Computed values

fresnoite (Ba2TiSi2O8) / HSE06 / calculated band gap: 5.85 eV
V3MnGa2C2 (P3m1, trigonal) / r²SCAN (remark: metallic, and in good metals electrons carry most of the heat) / Pugh's ratio B/G: 1.45 / longitudinal acoustic velocity: 7.12 km s⁻¹ / shear sound velocity: 4.27 km s⁻¹ / average sound velocity: 4.72 km s⁻¹ / θ_Debye: 618 K / minimal lattice thermal conductivity (k_min): 1.7 W/(m K)
Na3Sc2UTe6 (C2/m) / r2SCAN+rVV10 / electron effective mass along b: 0.54 m_e / electron effective mass me* at 8° from a: 0.55 m_e / effective electron mass at 8° to the ab-plane normal: 0.91 m_e
Zr2Ag (C2/m) / r²SCAN / DOS at EF: 0.80 per eV per atom
Y2Pt3AlSi4 (P-4m2, tetragonal) / r²SCAN / NN Pt–Si separation: 2.38 Å / NN Al–Si separation: 2.53 Å / NN Y–Si separation: 3.06 Å
Y3BSe6 (Cmc21, orthorhombic) / r2SCAN+rVV10 shifted to the HSE06 gap / refractive index along the a axis at 589 nm: 2.90 / nb(589 nm): 2.80 / index of refraction for c-polarized light (589 nm): 2.84
ZrRhGa (P-62m, hexagonal) / r²SCAN / 4p orbital population per Ga atom (occupied states): 2.3 / band center ε_4p − EF of occupied Ga states: -2.89 eV
K3HBrCl (P21/m, monoclinic) / r2SCAN+rVV10 / electron effective mass along b: 0.59 m_e / effective electron mass at 4° to the ab-plane normal: 0.93 m_e / electron effective mass me* at 4° from a: 2.1 m_e